{"formula": "aluminum monoselenide (AlSe)", "case": "2D slab, +0.75% uniaxial strain along a shortest lattice vector", "xc": "DFT (LDA)", "electron affinity (EA) [eV]": 3.58}
{"formula": "Zr5CaBa4O15", "sg": "Cmmm", "case": "-2% uniaxial strain along [001]", "xc": "DFT (PBE)", "atomic volume [Å³/atom]": 14.7}
{"formula": "NbTaC2", "sg": "P-6m2", "xc": "PET-OMat-S (machine-learned potential)", "remark": "without LO-TO splitting", "highest phonon wavenumber at q = 0 (without LO–TO splitting) [cm-1]": 651}
{"formula": "Al2GaScN4", "sg": "P4mm", "case": "-3% uniaxial strain along [100], other dimensions held", "xc": "DFT (PBE)", "remark": "doubtful", "average electronic part of the relative permittivity": 9.639, "direction-averaged n(0)": 3.105}